Calculated properties

crystal  symmetry  theory  heat of formation [eV per atom]
tetragonal Ba₃Sr₄Mg  P4/mmm  r2SCAN  0.0
trigonal CsKNpCl₆  P3̄1c  r²SCAN+rVV10  -2.3
MnUI6  P-31m  r²SCAN+U+rVV10  -1.0
trigonal KAgTeCl₆  P312  r²SCAN+rVV10  -1.1
rhombohedral HfNb₂Co₉  R3̄m  r2SCAN  -0.1
monoclinic Cr₂Rh₃Ir₄  C2/m  r2SCAN  -0.1
tetragonal Mg₂SiTe₄  I4̄2m  r²SCAN+rVV10  -0.6
MnSnSe3  P21/m  r²SCAN+rVV10  -0.6
monoclinic Li₅RhO₅  C2/m  r2SCAN  -1.7
cubic K₄CePa₃O₁₂  Im3̄m  r2SCAN  -3.2
cubic RbUS₃  Pm3̄m  r²SCAN+rVV10  -1.6
tetragonal LaIr₂Al₂  P4/nmm  r2SCAN  -1.0